Calculated properties

With HSE06 on r2SCAN+rVV10 geometries, we obtain for a vacuum-separated Hf<sub>0.5</sub>Zr<sub>0.5</sub>O<sub>2</sub> (001) slab containing 6 cation planes and constructed from the tetragonal structure (space group P42/nmc) (indexed with a = 3.6 Å, b = 3.6 Å, c = 5.2 Å, Hf and Zr on alternating planes, each surface with 1 NH in place of O per 26 Å²) (remark: not checked against measurements; it may have no barrier to the lower form; sensitive to the arrangement of H; only metastable) an absolute value of the vacuum-level discontinuity across the film of 0.00 eV.

Calculations on a free-standing (-111) slab of monoclinic (P21/c) HfO<sub>2</sub> with 3 cation layers (with 4 adsorbed H<sub>2</sub>O per face in a 44 Å² surface unit cell) with r2SCAN on r2SCAN+rVV10 geometries (remark: not checked against measurements; some molecules are loosely bound and turn easily; sensitive to the arrangement of H) yield an absolute value of the vacuum-level discontinuity across the film of 0.00 eV.

With r2SCAN+rVV10, we obtain for a Pbcn ZrO<sub>2</sub> (100) slab in vacuum (6 cation layers) (top and bottom surfaces each with 1 O swapped for as many NH per 29 Å², Miller indices of the 5.0 × 5.6 × 5.2 Å cell) (remark: not checked against measurements; the Pbcn crystal isn't quite a minimum; it may have no barrier to the lower form; sensitive to the arrangement of H; only metastable) an absolute value of the vacuum-level discontinuity across the film of 0.00 eV.